Task: estimate the r2SCAN+rVV10 result for the band of the Hf-N stretch of N bonded to two C and Hf (mixed with the rock of CH3 bonded to N; symmetric N-C stretch of CH3 bonded to N; 2 modes per cell) at the reacting site after the step S-H* + Hf(NMe2)4 → S-Hf(NMe2)3* + HNMe2 on Ge(100)-2×1 saturated with one SH and one H per dimer (SH groups aligned on one side of the row) (simulation cell of 1.3 nm²) (remark: not checked against measurements; the product may have lower forms).
Answer: infrared intensity (per cell, field normal to the surface) 6.2 km/mol

Q: What does RPBE give for RuSi in Pm3̄m, #221 (pulled along [111] under a steady isostatic pressure of 8 GPa, otherwise free to deform, stress and strain zeroed after pressurization) (remark: past the first instability in r2SCAN)?
A: The true tensile stress (at 25% tensile strain) is 22.3 GPa, the true tensile stress (at 27.5% tensile strain) is 22.4 GPa, the true tensile stress (at 30% tensile strain) is 22.4 GPa, the true tensile stress (at 32.5% tensile strain) is 22.2 GPa, the true tensile stress (at 35% tensile strain) is 22.2 GPa and the true tensile stress (at 37.5% tensile strain) is 22.0 GPa.

Task: estimate the rev-vdW-DF2 on r2SCAN+rVV10 geometries result for the reaction Al-N + H2 → Al-H + H-N of one molecule with one Al-N bond in Al₃O₃N (amorphous) (attack at Al with 1 O and 3 N nearest neighbors, breaking a typical 1.89 Å bond to N, which has 4 Al neighbors and bond angles of 82°, 88° and 114° with that bond) (remark: barely checked against measurements; a learned potential made the glass; other bonds change too; probably about 0.2 eV too low, to judge by coupled cluster on molecules; the search is unsure in glasses with a metal; the attacked bond doesn't fully break).
Answer: transition-state energy (relative to the free gas and the empty glass) 2.86 eV and activation barrier (from the molecule's lowest state beside the bond) 0.78 eV

Task: estimate the r2SCAN with half a core hole result for an O atom (neighbours Ga at 1.93 Å (which has 6 O), Ga at 2.02 Å (5 O), In at 2.22 Å (6 O), In at 2.23 Å (6 O); 3.0 Å from the defect) at an O vacancy (charge +2; the missing O was bonded to 2 In and 1 Ga; nearest metals Ga at 2.0 Å, In at 2.2 Å, In at 2.6 Å, In at 3.0 Å and Ga at 3.4 Å) in amorphous In-Ga oxide (In:Ga = 2:1) (1 eV broadening, energy scale calibrated to ZnO's measured peak) (remark: not checked against measurements; a learned potential made the glass).
Answer: peak cross-section of the O K-edge absorption (1st of 3 peaks) 0.79 Mb, peak cross-section of the O K-edge absorption (2nd of 3 peaks) 0.73 Mb and peak cross-section of the O K-edge absorption (3rd of 3 peaks) 1.44 Mb

Task: estimate the r2SCAN with half a core hole result for an O atom (neighbours In at 2.08 Å (which has 6 O), In at 2.11 Å (6 O), In at 2.16 Å (5 O)) in indium zinc oxide (amorphous, 1 In per 1 Zn) (defect-free, melt-quenched sample 7, broadened by 1 eV, energy scale aligned to the experimental peak of ZnO) (remark: such values missed their lab check; a learned potential made the glass).
Answer: peak energy of the O K-edge absorption (5th of 5 peaks) 544.7 eV

Q: What does RPBE on r2SCAN geometries give for the recoil ejection of N from the surface of initially adsorbate-free Cu(111) slab with N added at an areal density of 1.5 nm⁻² (primary knock-on atom N in the topmost position, 3 N–Cu bonds to the slab, directed along the normal toward vacuum, 0.66 nm² cell, 0 K) (remark: the same calculation in r2SCAN missed its lab check on differences between elements' cohesive energies)?
A: The frozen-atom removal energy (to take neutral N far away with every atom frozen) is 3.26 eV.

Task: estimate the DFT (r2SCAN) result for an O vacancy with 2 N in place of 2 O beside it near the interface of amorphous Al₂O₃ on amorphous InGaZnO₄ (a-InGaZnO₄ side of interface 1, d = 2.4 Å) (remark: one site in one model; the glass itself may hold the carrier; involves a charge at which two N have bonded as N2 or its anion; the defect moves or rebonds away from this site; includes a wider rearrangement of the stack; an unsure charge correction; the same calculation in HSE06 missed its lab check).
Answer: transition level above valence band of amorphous InGaZnO4 (+6/+5) 0.47 eV

Task: estimate the harmonic transition-state theory on rev-vdW-DF2 result for the reaction Al(CH3)2Cl* → Al(CH3)Cl* + CH3* on Al-terminated Al3Ti(110) precovered with 3.6 N(CH3)2 per nm² (1.4 nm² cell) (remark: this method missed its lab check on clean surfaces' barriers; the layer rearranges into a higher form than its reference, and a lower one may exist; no saddle, as the path falls straight to the products; may be too fast, as any rise to the separated fragments isn't counted).
Answer: log10 of the reaction probability per collision from the gas (300 °C, if the layer doesn't block it) -3.8

Q: What does r2SCAN+rVV10 give for initially bare GaN(10-10), after replacing 2 N by 3 O at 1.0 places per nm² (0.99 nm² cell)?
A: The shift of the vacuum level from the unmodified surface (against the potential deep in the slab) is 0.48 eV.

Q: What does DFT (r2SCAN) give for the complex formed by interstitial H and substitutional Cd on the Ga site in zinc blende GaP (ground-state structure at each charge state q) (remark: the pair may not be bound; not checked against measurements)?
A: The lowest principal value of the elastic dipole (positive if it expands the crystal) (charge -2, Fermi level at the valence band top) is 5.3 eV, the middle principal value of the elastic dipole (positive if it expands the crystal) (charge -2, Fermi level at the valence band top) is 7.4 eV and the highest principal value of the elastic dipole (positive if it expands the crystal) (charge -2, Fermi level at the valence band top) is 7.6 eV.

Q: What does r2SCAN on HSE06 geometries give for the complex formed by substitutional Sc on the Mg site and substitutional B on the Mg site in periclase (MgO) (charge +1, spin 1/2, about Cs symmetry, nucleus: O with 1 B at 1.54 Å and 5 Mg at 2.10 to 2.38 Å, 1.54 Å from the atom with the most spin) (remark: in a test radical the isotropic part was over 25% off the all-electron value)?
A: The isotropic ¹⁷O hyperfine coupling a is -72.3 MHz and the axial ¹⁷O hyperfine coupling b (A∥ = a + 2b) is -6.58 MHz.

Q: What does TASK give for an oxygen vacancy (V_O) in the vicinity of the β-Ga₂O₃(2̄01)/amorphous SiO₂ interface (z = 5.8 Å into a-SiO₂ (z = 0 at interface 2), bonding neighbors: 2 Si) (remark: one site in one model; shallow levels aren't counted)?
A: The stable charge with the Fermi level at the VBM of β-Ga2O3 is 2 e and the stable charge with the Fermi level at the CBM of β-Ga2O3 is 0.00 e.

Q: What does DD-r2SCAN give for substitutional Si on the Y site in cubic Y₂O₃ (Y site with 6 O ligands, mean bond length 2.28 Å, net spin moment 1 μB when the charge is 0 and 0 μB when it is -1, metastable geometry at charge 0) (remark: it has rearranged away from the named sites; one charge is never the lowest (negative U); the host also self-traps holes; such values missed their lab check)?
A: The vertical emission energy if radiative (hole capture at charge -1) is 3.09 eV and the vertical photoionization energy (hole release from charge 0) is 6.13 eV.

Task: estimate the DD-PBE0 on HSE06 geometries result for La on Hf's site next to Zr on Hf's site in monoclinic HfO2 in P21/c (charge 0, spin 1/2, about C1 symmetry).
Answer: net spin on all the Hf atoms -0.03 electrons, net spin on all the La atoms 0.02 electrons, net spin on all the O atoms 1.00 electrons and net spin on all the Zr atoms 0.00 electrons

Q: What does HSE06 ΔSCF on r2SCAN geometries give for an In atom (neighbours O at 2.14, 2.15, 2.16, 2.20, 2.45 and 2.51 Å; nearest metal In at 3.17 Å; 2.19 Å from the defect) at an O vacancy (charge +2; the missing O was bonded to 2 In, 1 Ga and 1 Zn; nearest metals Ga at 2.0 Å, In at 2.1 Å, Zn at 2.2 Å, In at 2.2 Å and In at 3.4 Å) in amorphous 3:2:1 indium-gallium-zinc oxide (remark: not checked against measurements; a learned potential made the glass; without the cell's charged background, about 0.2 eV higher per unit of positive charge)?
A: The core-level In 3d binding-energy shift (relative to its element's mean in the defect-free film) is 0.38 eV.

Task: estimate the ωB97M-V/C-PCM//B3LYP-D4 result for the Sc-O bond-breaking reaction in aqueous etching of Sc silicate by the F⁻ ion (cluster model Sc(OH)₂(H₂O)-OSi(OH)₃) (3 additional explicit water molecules, 1 M etchant, pathway in which the metal first binds the incoming group) (remark: this method missed its lab check; the change with temperature is unreliable; the metal has fewer neighbors than in many solids, so may react far more easily than its film; the metal may hold too few waters; ωB97M-V's barriers on metals are below measured ones; forms with a further bridge, which can be much lower, were left out).
Answer: log10 of the Eyring rate per bond in s⁻¹ (80 °C, 1 mol/L of etchant) 5.8